Calculated properties

monoclinic ZrO2, Zr-site Tc (Tc_Zr), spin-polarized, total moment 2 μB at charge state -1 and 1 μB at charge state -2 / HISS (remark: the spin is unsure; such values missed their lab check) / ΔE_rel at q = -1, initial geometry q = -2: 0.94 eV / S (q = -1, from the q = -2 geometry): 16 / effective phonon energy at charge -1, -1/-2 configuration coordinate: 53 meV / ΔE_rel at q = -2, initial geometry q = -1: 0.87 eV / S (q = -2, from the q = -1 geometry): 15 / effective phonon energy at charge -2, -1/-2 configuration coordinate: 50 meV
β-Si3N4(0001) with 6.0 × 10¹⁴ NH2/cm² and 6.0 × 10¹⁴ NH/cm², etch step (*N)2(*NH)Si(CF3) + HCl(g) → (*N)2(*NH)SiCl + CHF3(g) (HCl replacing CF3), simulation box with 1.50 nm² in-plane area / transition-state theory on HSE06-D3(BJ)//r2SCAN+rVV10 with a CCSD(T) cluster correction (remark: r2SCAN+rVV10 missed its lab check on barriers; a higher saddle may lie on the way) / log₁₀ of the barrier-crossing rate (s⁻¹ per free site) from the gas phase at 250 °C and 1 Torr: -19.6 / log₁₀ of the barrier-crossing rate (s⁻¹ per free site) from the gas phase at 600 °C and 1 Torr: -10.4
Ga2O3 glass, one Ar atom, single-cell bottleneck, center-to-nearest-atom distance 1.81 Å in the pristine glass, closest approach 2.50 Å between Ar and O, evaluated at the transition state / r2SCAN+rVV10 (remark: a learned potential made the glass; bonds of the glass change; what the saddle joins is unconfirmed; a lower path may be missing; the top is approximate, as no saddle converged) / net Bader charge of the argon atom: -0.03 e / largest shift in position of a host atom: 0.95 angstrom / deformation energy of the glass: 3.35 eV / residual deformation energy of the host after guest removal: 0.30 eV
IrCl(CO)3 adsorbed on Si-terminated IrSi(011) (axes b < a < c) precovered with 7.6 Cl per nm², slab area 1.57 × 10⁻¹⁴ cm² per cell / rev-vdW-DF2 (remark: this method missed its lab check on clean surfaces; a bond is so stretched that an adsorbate may be little more than its pieces; the layer rearranges into a higher form than its reference, and a lower one may exist; an adsorbed state may be short-lived; it may split as it lands) / energy of adsorption (negative = exothermic): -0.71 eV / adsorption energy penalty vs. the clean surface (positive = weaker binding): 2.25 eV
fluorine-terminated silicon (111) with one fluorine atom on each outermost silicon atom, surface Si atom (bonded to 3 Si, and to Cl of the adsorbate; 1.6 Å below the adsorbate-free surface's top heavy atom) beside reacted BCl3 (split into BCl2F (with F from the slab, with no bond to the surface) and Cl (on Si)), adsorption density 0.87 nm⁻² / r2SCAN on r2SCAN+rVV10 geometries (remark: an idealized termination; other products may be lower) / ground-state q_Bader(Si): 0.81 e / Bader atomic charge q(Si) in the core-hole final state, hole charge counted: -0.58 e
substrate-free HfO2 film 6 cation layers thick, cut parallel to the (101) plane of the tetragonal P42/nmc crystal, indexed on a 3.6 × 3.6 × 5.2 Å cell, with 2 H2O taken up on each face, doped with 2 Gd for Hf and 1 O vacancy per 45 Å² cell, dopants in the outermost cation layer at the face with the lower vacuum level before doping / r2SCAN+rVV10 (remark: not checked against measurements; includes the doped film's leaving its phase) / E_sol vs. Gd2O3 (bixbyite, consumed) and HfO2 (monoclinic, released): -0.864 eV per Gd
corundum (Al2O3), La-vacancy pair (La_Al–V_O), spin-polarized, total moment 1 μB at charge state +1 and 0 μB at charge state 0 / DD-r2SCAN + one-dimensional multiphonon theory with HSE06 coupling (remark: other routes probably dominate; such values missed their lab check badly, and real capture can be far faster) / direct nonradiative multiphonon electron capture cross section at T = 300 K, initial charge state +1: 1.4e-23 cm²
Mo(CH2CHCH2)4* → Mo(CH2CHCH2)3* + CH2CHCH2* on Mo(110) with 2.9 CH2CHCH2/nm² preadsorbed, slab area 1.75 × 10⁻¹⁴ cm² per cell / harmonic transition-state theory on rev-vdW-DF2 (remark: this method missed its lab check on clean surfaces' barriers; the layer rearranges into a higher form than its reference, and a lower one may exist; the search may have missed a lower arrangement of the layer; any barrier to entering the layer is left out; no saddle, and the path may rise further; may be too fast, as any rise to the separated fragments isn't counted) / log10(sr) at 300 °C, with sr the reactive sticking coefficient without blocking by the layer: 0.0
C substituting for Si close to the interface of SiO2 with the polar 4H-SiC surfaces, 4H-SiC(000-1)/a-SiO2, C face, interface 2, 1.3 Å into a-SiO2, site coordinated by 4 O / DFT-HSE06 (remark: one site in one model; a metastable level; includes a wider rearrangement of the stack; involves a charge that breaks a bond of the interface's own; this method missed its lab check) / (-1/-2) charge transition level above the VBM of 4H-SiC: 2.41 eV / -1/-2 charge-transition level with respect to the 4H-SiC CBM, positive below it: 0.73 eV / E(-1/-2) − EV, with EV of amorphous SiO2: 4.70 eV / separation between the amorphous SiO2 conduction-band edge and the -1/-2 trap level, EC − Et: 2.77 eV
CH2CH(a) → C2H2(a) + H(a) on RuAl(110)-Al/Ru / optB88-vdW//rev-vdW-DF2 (remark: not checked against measurements) / reaction energy relative to isolated adsorbed species, without coadsorbate interactions: -0.71 eV
MgO, Mg-site Pt (Pt_Mg), charge +1, spin 1/2, about D4h symmetry, nucleus: Mg with 6 O at 2.07 to 2.15 Å, 3.01 Å from the atom with the most spin, mean of 8 alike / DD-PBE0 on HSE06 geometries (remark: the isotropic part lacks core polarization) / ²⁵Mg Fermi contact term a_iso: 0.66 MHz / b(²⁵Mg) = (A∥ − a)/2: -0.12 MHz
an extra Ag atom in amorphous Si2N2O, charge -1, Fermi level at mid-gap, mean over cells' lowest sites / HSE06 on r2SCAN geometries (remark: not checked against measurements; a learned potential made the glass; the guest binds to a flaw of the glass in some cells) / solution energy relative to an isolated Ag atom: 0.03 eV
alpha-cristobalite SiO2 (101) surface, single silanol coverage 4.9 /nm², reaction O-TaCl4* + AlHMe2 → O-TaHCl3* + AlMe2Cl (ligand swap with a co-reactant; following O-H* + TaCl5 → O-TaCl4* + HCl; the grafted Ta is bonded to one O and one OH of the surface), slab model with a 1.63 nm² lateral cell / rev-vdW-DF2//r2SCAN+rVV10 (remark: not checked against measurements; the saddle may be that of another motion) / Ea from the adsorbed state: 0.53 eV / ETS relative to separated reactants: -0.71 eV / Eb,rev referenced to the adsorbed products: 0.74 eV / energetic span δE, max(Ej − Ei) with state j after state i, desorption included: 1.17 eV
Ge(100)-(2×1), with one H on each dimer atom, surface Ge atom (bonded to 3 Ge, and to Zn of the adsorbate; 0.1 Å above the adsorbate-free surface's top heavy atom) beside the adsorbed product of the step Ge-H* + ZnEt2 → Ge-ZnEt* + C2H6, coverage 0.78 per nm² / r2SCAN on r2SCAN+rVV10 geometries (remark: the product may have lower forms) / ground-state q_Bader(Ge): -0.12 e / Bader atomic charge q(Ge) in the core-hole final state, hole charge counted: -0.45 e
NH3-mediated hydrolytic cleavage of the silicon–hydrogen bond of Si(SiH3)2F-H (a molecular model of silicon) in water, extra explicit waters: 3, etchant: 1 M, mechanism: associative / PBE0-D3(BJ)/SMD//B3LYP-D4 (remark: this method missed its lab check) / overall free-energy barrier ΔG‡ (25 °C, largest climb from the reactants or any earlier minimum): 42.8 kJ mol⁻¹ / log₁₀(k_TST/s⁻¹) per bond (25 °C, [etchant] = 1 M): 5.3
bare Cu2O(111) surface, ordered monolayer of the carboxylic acid C7HF5O2 (R-COOH → RCOO* + H*, R = pentafluorophenyl, H* on a surface anion), 2-molecule cell, 3.23 molecules/nm² / rev-vdW-DF2 (remark: this kind of calculation missed its lab check; a non-stoichiometric surface may be more stable; includes a rearrangement of the surface) / SAM thickness (uncoated surface's top atom to molecules' top atom, H atoms excluded): 6.6 angstrom